formula, space group, system, theory, remark, result
Zn2MgO3, #119, -2.4% equibiaxial strain in (001), rigid-ion Morse (force field), -, cell volume per atom 11.7 Å³/atom
NiAs-type MoN, P63/mmc, at 5 GPa, PET-OMat-S (machine-learned potential), -, minimum optical phonon frequency ω_min at the Γ point (imaginary modes negative) 160.3 cm⁻¹
MoNbN2, #156, under 2 GPa pressure, MACE-MPA-0 (machine-learned potential), -, cell volume per atom 12.4 Å³/atom
MnLiS2, #12, -, PBEsol, not the ground state, cell volume per atom 14.6 Å³/atom